{"formula": "SrCa₂Zn₂", "sg": "P4/mbm, No. 127", "case": "Cd dopant on a Ca site (CdCa), 12.5% Cd-doped", "xc": "HISS", "DOS within ~0.4 eV of EF [states/eV per atom]": 0.585}
{"formula": "(100) Li₂ZrO₃ surface", "sg": "Cmmm, No. 65", "case": "8.4-Å-thick slab", "xc": "DFT-r2SCAN", "electron affinity χ [eV]": 1.2}
{"formula": "MgCu4P2", "sg": "P42/mnm", "case": "(001) surface, 5.6 Å film", "xc": "DFT-PBEsol", "workfunction [eV]": 5.0}
{"formula": "Ac₂La₄O₈IBr", "sg": "I4/mmm, No. 139", "xc": "SevenNet-l3i5 (machine-learned potential)", "Voigt–Reuss–Hill shear modulus [GPa]": 19.69, "E_VRH [GPa]": 53.25, "ω_max(Γ) of the simulation cell [cm^-1]": 590.9, "E_mix (ref. AcLa₂O₄I and AcLa₂O₄Br, both P4/mmm) [meV per atom]": -0.043, "Poisson's ratio νH in the Hill approximation": 0.352}